a mean-field microkinetic model on RPBE//rev-vdW-DF2 (worse than guessing on published processes) run on Mo growth on Mo(110) by thermal ALD, half-cycle A: Mo(CH2CHCHCH2)3, half-cycle B: H2O2, doses: 10 Pa for 2 s then 100 Pa for 10 s, with 5 s purges (remark: this model missed its lab check; depends on steps whose barriers are unknown; the precursor already loosens a ligand as it lands; the model has no sink for the precursor's carbon, so any that stays limits growth; saturation is unsure, as dense layers rebuild the surface; self-limited growth) finished: net Mo deposition per ALD cycle at 400 °C = 1.3 atoms/nm²